Calculated properties

crystal, space group, system, functional, remark, result
gaseous TeH(NiPr2)⁺, -, "doublet, cation of: (diisopropylamido)hydridotellurium", ωB97X-D3(BJ), the ion is at best metastable, distance between the central Te atom and a coordinating H atom 1.651 Å; distance between the tellurium and nitrogen atoms 1.961 Å; H–Te–N angle 93 deg
ordered Hf0.5Zr0.5O2, "Pc, no. 7", "V_O–W_Hf complex, polar orthorhombic phase, Hf and Zr in alternate (001) planes, charge +1, spin 1/2, on the O site with 2 Hf and 2 Zr at a mean 2.19 Å, about C1 symmetry, nucleus: W with 6 O at 1.94 to 2.16 Å, part of the defect and with the most spin", DD-PBE0 on HSE06 geometries, -, net unpaired spin inside the atomic Voronoi polyhedron 0.816 electrons
Mo(110) (clean surface), -, "C atom (bonded to 2 H, N and C; one of 4 alike) of intact adsorbed Hf(NEtMe)4, adsorbed at an areal density of 0.65/nm²", PBEsol ΔSCF on r2SCAN+rVV10 geometries, not checked against measurements, "core-level C 1s binding-energy shift (relative to C bonded to 2 H, N and C in gaseous Hf(NEtMe)4, after adding the adsorbate-free surface's work function) -0.54 eV"
"bare TiN(111), ending in Ti", -, "O atom (bonded to 3 Ti of the surface; one of 4 alike) of reacted RuO4 (split into Ru (on Ti) and 4 × O (on Ti)), adsorbed at an areal density of 1.08/nm²", PBEsol ΔSCF on r2SCAN+rVV10 geometries, "its lab check passed, but had no case like this; other products may be lower", "O 1s binding energy (referenced to the Fermi level, calibrated to one measured line) 530.28 eV"
amorphous In-Ga-Zn oxide (In:Ga:Zn = 10:1:1), -, "In atom (neighbours O at 2.09, 2.15, 2.16 and 2.21 Å; H at 1.74 Å; nearest metal Zn at 3.12 Å; 1.74 Å from the defect) at an O vacancy holding one H (charge -1; as H on metal; the missing O was bonded to 4 In; nearest metals In at 2.0 Å, In at 2.0 Å, In at 2.5 Å, In at 2.5 Å and Zn at 3.4 Å)", HSE06 on r2SCAN geometries, "such values missed their lab check, which had only other elements; a learned potential made the glass; it may ionize in a larger cell; metals trap two of the electrons, and in HSE06 such forms are almost never as stable as charge +1", C_Q (e²qQ/h) of ¹¹⁵In -401 MHz; asymmetry ηQ of the quadrupole coupling tensor 0.51
lattice diffusion of C in fcc Au, -, -, r²SCAN, this method missed its lab check, energy of C in the substitutional position above its ground-state configuration there 0.67 eV; interstitial C energy relative to the most stable C site there 0.00 eV
"SiO2(101) (α-cristobalite, 4.9 single silanols/nm²)", -, "band of the O-H stretch of OH bonded to Hf and O (one mode per cell) at the reacting site after the step O-HfCl3* + H2O2 → O-HfCl2(OOH)* + HCl (earlier: HfCl4 binds at O-H and loses Cl as HCl), 1.6 nm² per periodic cell", rev-vdW-DF2, the product may have lower forms, mean bond distance of the stretching bonds 0.984 Å
gaseous GaCl2(NSi2H6), -, name: dichloro(disilylamido)gallium, binary-encounter-Bethe (BEB) theory on G0W0 levels//ωB97X-D3(BJ), not checked against measurements, energy of the electron-impact ionisation cross-section maximum 68 eV
baddeleyite (O2Zr), -, "H_i–Sc_Zr complex, charge 0, atom: O with 3 Zr at 2.15 to 2.24 Å and 1 Sc at 2.16 Å, 2.2 Å from the defect", HSE06 ΔSCF on r2SCAN geometries, such values missed their lab check, O 1s BE shift referenced to the same crystallographic site in the pristine host -0.23 eV; O 1s core-level binding energy shift relative to the average over O sites in the perfect crystal 0.02 eV
amorphous In-Ga-Zn-O (In:Ga:Zn = 3:1:1), -, "Ga atom (bonded to 4 O; 3.42 Å from the defect) at an O vacancy (charge +2; the missing O was bonded to 3 In; nearest metals In at 2.4 Å, In at 2.5 Å, In at 3.0 Å, Zn at 3.1 Å and In at 3.2 Å)", r²SCAN, "not checked against measurements; a learned potential made the glass; without the cell's charged background, about 0.2 eV higher per unit of positive charge; with the core hole its sign may differ", "Ga 1s XPS binding energy shift (initial-state approximation) referenced to the mean of all Ga sites in the defect-free film -0.07 eV; Ga 1s binding energy shift in the initial-state approximation, relative to the same atom without the defect 0.07 eV"
rhenium interstitial in amorphous Ru80P20, -, "starting positions at the largest voids, after relaxation, mean over sites", RPBE on r2SCAN geometries, the same calculation in r2SCAN missed its lab check; a learned potential made the glass; single hops understate the barrier to diffusion, minimum single-hop barrier 1.15 eV
amorphous In-Ga-Zn-O (In:Ga:Zn = 2:1:1), -, "In atom (with a share of the trapped electrons; neighbours O at 2.19, 2.20 and 2.26 Å; nearest metal Zn at 2.61 Å; 2.71 Å from the defect) at interstitial H (charge -1; as a hydroxyl; nearest metals Ga at 2.4 Å, In at 2.5 Å, Ga at 2.7 Å, Zn at 2.7 Å and In at 2.7 Å)", r²SCAN, "a learned potential made the glass; metals trap two of the electrons, and in HSE06 such forms are almost never as stable as charge +1; includes a lasting rearrangement of the glass", increase in s-electron count within the atomic sphere relative to the same atom without the defect 0.21
Al vacancy in the interfacial region of pseudomorphic Al0.5Ga0.5N on GaN(0001), -, "3.5-Å depth in Al0.5Ga0.5N relative to interface 2, where Al0.5Ga0.5N meets the (000-1) N-face of GaN, 4 bonds to N", HSE06, one site in one model; the defect moves or rebonds away from this site; this method missed its lab check, "A_iso(14N) of the atom with the highest spin population, q = +2 53.7 MHz"
"Sr/Ta co-substituted HfO2 (monoclinic, P21/c) with cation fractions of 6.25% and 12.5%, respectively", -, "zero stress, one Hf26Ta4Sr2O64 special quasirandom structure (SQS)", r2SCAN+rVV10, -, "mean static k value at fixed strain 18.7; minimum principal value of the static relative permittivity tensor at fixed strain 15.0; second-largest principal static permittivity at constant strain 19.9; maximum principal static dielectric constant, strain-clamped 21.2"
W, Im-3m, dissolved Ca, r²SCAN, this method missed its lab check on differences between solutes, "activation energy for vacancy-mediated diffusion at equilibrium, referenced to the most stable site 5.05 eV"
wurtzite AlN, "P6_3mc, no. 186", "Sc_Al–B_Al complex, charge +1, spin 1/2, about Cs symmetry, nucleus: B with 3 N at 1.48 to 1.53 Å, part of the defect, 2.77 Å from the atom with the most spin", PBEsol on HSE06 geometries, -, ¹¹B isotropic HFCC 1.33 MHz; dipolar hyperfine coupling T of ¹¹B (A∥ = a_iso + 2T) 0.62 MHz; ¹¹B quadrupolar coupling constant CQ 3.36 MHz; net unpaired spin inside the atomic Voronoi polyhedron 0.003 electrons
hydroxylated α-Al2O3(0001) with 15.3 bridging OH/nm², -, "reaction O-AlH2(NEtMe2)* + H2O → O-AlH(OH)(NEtMe2)* + H2 (co-reactant's ligand exchange; following O-H* + AlH3(NEtMe2) → O-AlH2(NEtMe2)* + H2; the grafted Al is bonded to one O and one OH of the surface), in-plane supercell area 1.37 nm²", r2SCAN+rVV10, other bonds change too, zero-point correction to Ea from the adsorbed state -0.13 eV; zero-point energy correction to the transition-state energy relative to the separated reactants -0.07 eV; ΔZPE of reaction (separated reactants → separated products) -0.15 eV
H_i in a-Sn-Zn-O (Sn:Zn = 1:2), -, model 1 (154 atoms/cell), r2SCAN + transition-state theory, "a learned potential made the glass; the activation energy is too high, to judge by measurements on In-Ga-Zn oxides", "log10(D [cm²/s]) (q = +1, T = 100 °C) -17.9; log10(D [cm²/s]) (q = +1, T = 200 °C) -14.8; log10(D [cm²/s]) (q = +1, T = 300 °C) -12.7; log10(D [cm²/s]) (q = +1, T = 400 °C) -11.3"
"wurtzite ZnO, clean (10-10) surface", -, "ordered monolayer of the sulfonic acid C6H6O3S (R-SO3H → RSO3* + H*, R = phenyl, H* on a surface anion), coverage 2.98 molecules nm⁻², 1 per surface cell", r2SCAN+rVV10 on rev-vdW-DF2 geometries, this kind of calculation missed its lab check; such changes were mostly too negative, WF shift vs. uncoated substrate (flat-band vacuum-level step) -0.68 eV
O vacancy with added N near the amorphous HfO2/amorphous Al2O3 interface, -, 0.1 angstroms inside the Al2O3 (amorphous) from interface 1, HSE06, one site in one model; a nearby site is lower; a lower state of another sort isn't counted; not checked against measurements, "N binding energy at fixed charge state q = +1 (free-atom reference, positive = bound) 5.24 eV"
h-BN, P63/mmc, "B on N's site next to interstitial H, at the measured lattice, charge +1, atom: N with 3 B at 1.40 to 1.48 Å, 2.2 Å from the defect", r²SCAN, -, N Bader charge q (ground state) -2.18 e; defect-induced change in the Bader charge on nitrogen 0.04 e
"reaction SiH3OC(CH3)(CHC(CH3)(O))* → SiH2OC(CH3)(CHC(CH3)(O))* + H* at the Ni/Si-terminated NiSi(010) surface, with lattice constants b < a < c", -, -, harmonic transition-state theory on RPBE//rev-vdW-DF2, "a lower, chelated state may have been missed; the barrier may be too low, as DFT didn't follow the whole path", "log10(k1/s⁻¹), forward step, T = 200 °C 11.9; log10(k1/s⁻¹), forward step, T = 300 °C 12.1; log10(k1/s⁻¹), forward step, T = 400 °C 12.3"
a single C adatom on Pd(100), -, -, transition-state theory on PBEsol, the same calculation in r2SCAN+rVV10 missed its lab check on barriers; the saddle lies beneath the surface, site-to-site jump frequency per path along the easiest direction at 25 °C 5.5e-09 s⁻¹; site-to-site jump frequency per path along the easiest direction at 100 °C 0.00010 s⁻¹; site-to-site jump frequency per path along the easiest direction at 250 °C 7.2 s⁻¹; site-to-site jump frequency per path along the easiest direction at 400 °C 3500 s⁻¹
antipolar orthorhombic (Pbca) ZrO2 with N on 1.56% of the anion sites and H on 1.56% of the anion sites, -, "stress-free, Zr32O62NH cell", r2SCAN+rVV10, -, Bader charge of Zr (average) 2.68 e; Bader charge of O (average) -1.35 e; Bader charge of N (average) -1.69 e; Bader charge of H (average) -0.64 e